Calculated properties

When the gas-phase reaction InMe2(StBu) → InMe2(SH) + Me2C=CH2 is calculated with transition-state theory on CCSD(T)//PBE0-D3(BJ) (remark: not checked against measurements), the log10 of the high-pressure rate constant in s⁻¹ (200 °C) is -12.7, the log10 of the high-pressure rate constant in s⁻¹ (300 °C) is -7.9 and the log10 of the high-pressure rate constant in s⁻¹ (400 °C) is -4.5.

We ran ωB97M-V//ωB97X-D3(BJ) on gaseous ClO2 (name: chlorine dioxide) (remark: not checked against measurements) and found that its adiabatic ionization energy is 10.54 eV, its vertical electron affinity is 1.70 eV and its anion vertical detachment energy is 2.44 eV.

When the reaction of the OH⁻ anion with GeH(SiH3)F–SiH3 (model compound for SiGe) that cleaves the Ge–Si linkage in water (associative pathway, 3 additional explicit waters, etchant concentration 1 mol/L) is calculated with ωB97M-V/SMD//B3LYP-D4 (remark: this method missed its lab check), the Gibbs energy of the reactant complex relative to the separated reactants (25 °C) is 32.3 kJ/mol, the Gibbs energy of the first intermediate relative to the separated reactants (adduct, 25 °C) is -10.9 kJ/mol, the Gibbs energy of the second intermediate relative to the separated reactants (with the bond broken and a new group on the center, 25 °C) is 82.1 kJ/mol, the Gibbs energy of the third transition state relative to the separated reactants (H transfer, 25 °C) is 88.3 kJ/mol and the Gibbs energy of the product complex relative to the separated reactants (25 °C) is -32.1 kJ/mol.

We ran HSE06 on phosphorus substituting for silicon next to boron substituting for silicon in alpha-quartz silica (charge +1, spin 1/2, about C1 symmetry, nucleus: O with 1 B at 1.47 Å and 1 Si at 1.67 Å, with the most spin) and found that its principal ¹⁷O hyperfine value (smallest in size) is 36.1 MHz, its principal ¹⁷O hyperfine value (middle in size) is 36.3 MHz, its principal ¹⁷O hyperfine value (largest in size) is -201 MHz and its core-polarization part of the isotropic ¹⁷O hyperfine coupling is 66.1 MHz.

We ran B3LYP-D4/C-PCM with no outer waters on the neutral complex [FeCl2(OH)(H2O)2] in water (distorted trigonal bipyramidal, sextet) and found that its shortest bond length from Fe to Cl is 2.263 Å, its longest bond length from Fe to Cl is 2.290 Å, its bond length from Fe to hydroxide is 1.848 Å, its shortest bond length from Fe to water is 2.089 Å and its longest bond length from Fe to water is 2.233 Å.

When an isolated pair of neutral Ar and Zr atoms (lowest electronic state found, positive if the Zr end is positive) is calculated with scalar-relativistic r2SCAN, the dipole moment (2 Å apart) is -1.81 D, the dipole moment (2.2 Å apart) is -2.17 D, the dipole moment (2.4 Å apart) is -2.02 D, the dipole moment (2.6 Å apart) is -1.79 D, the dipole moment (2.8 Å apart) is -1.50 D and the dipole moment (3 Å apart) is -1.20 D.

When atomic H adsorbed on bare TaC(100) (coverage 0.78 per nm²) is calculated with r2SCAN+rVV10, the shortest bond from adsorbate H to surface Ta is 1.81 Å.

When Cp adsorbed on Rh(111) precovered with 3.0 I per nm² (1.01 nm² cell) is calculated with rev-vdW-DF2 (remark: this method missed its lab check on clean surfaces), the formation energy (against CH4(g) and H2(g)) is 3.76 eV and the change in adsorption energy from the clean surface (positive if weaker) is 0.16 eV.

When the reaction HCOOH* → HCO* + OH* on Mo(110) precovered with 8.9 Cl per nm² (1.12 nm² cell) is calculated with rev-vdW-DF2 (remark: this method missed its lab check on clean surfaces' barriers; the layer rearranges into a higher form than its reference, and a lower one may exist), the activation barrier from the adsorbed reactant is 0.89 eV, the reverse activation barrier from the separately adsorbed products is 1.60 eV and the energy of the transition state relative to the gas-phase reactant is 0.65 eV.

We ran r2SCAN+rVV10 with HSE06 band edges on interstitial Mo in zinc-blende InP (F-43m) (remark: a lower state may be missing; less sure for a partly filled d or f shell) and found that its transition level above valence band (+2/+1) is 0.56 eV and its transition level below conduction band (+2/+1) is 0.86 eV.

We ran r2SCAN-D4//ωB97X-D3(BJ) on gaseous In(tBu)3 (name: tris(tert-butyl)indium) (remark: not checked against measurements) and found that its vertical ionization energy is 7.10 eV, its adiabatic ionization energy is 6.44 eV, its adiabatic electron affinity is 0.81 eV and its anion vertical detachment energy is 1.30 eV.

We ran r2SCAN on r2SCAN+rVV10 geometries on a freestanding (100)-oriented HfO2 thin film 6 cation layers thick, cut from the ferroelectric orthorhombic Pca2_1 phase (c as the polar axis, biaxial strain of +1.5%, no adsorbates) (remark: not checked against measurements; it may have no barrier to the lower form; only metastable) and found that its surface energy (mean of both faces, relative to the equally strained crystal) is 1.69 J/m2, its energy relative to the bulk monoclinic (P21/c) phase without strain is 533.3 meV per cation and its magnitude of the difference between its faces' vacuum levels is 0.00 eV.

When dissociative ionization of gaseous B(NH2) by electron impact yielding B⁺ + NH2 + 2 e⁻ is calculated with CCSD(T)//ωB97X-D3(BJ) (remark: not checked against measurements), the thermochemical threshold energy at 0 K is 13.73 eV.

We ran HSE06 on interstitial hydrogen near the Al2O3/Si(001) heterointerface (7.9 Å into the Si from interface 2, the lower (001) face of Si against Al2O3, bonded to 2 Si at charge +1, bonded to 1 Si at charge -1) (remark: one site in one model; a metastable level; this method missed its lab check) and found that its transition level above valence band of amorphous Al2O3 (0/-1) is 4.12 eV and its transition level below conduction band of amorphous Al2O3 (0/-1) is 1.32 eV.

When Mn substituting for Al at the Σ5 (310)[001] symmetric tilt grain boundary in NiAl with the CsCl structure (Γ = 1/0.78 atoms/nm²) is calculated with PBEsol (remark: not checked against measurements), the segregation energy from a substitutional site in bulk NiAl (negative if bound) (most stable site) is 0.02 eV.

We ran transition-state theory on rev-vdW-DF2//r2SCAN+rVV10 on the reaction hexyne → C6H9* + H* (by C-H scission; hexyne = 3-hexyne) on W(110) (clean surface) (surface cell area 1.13 nm², p = 10 Pa) (remark: this method missed its lab check on sticking probabilities) and found that its Arrhenius activation energy of the reaction from the adsorbed state (250 °C) is 0.38 eV, its log10 of the rate constant of the reaction from the adsorbed state in s⁻¹ (250 °C) is 9.7, its log10 of the reverse rate constant in s⁻¹ (250 °C) is 7.8 and its log10 of the reaction probability per collision (250 °C) is 0.0.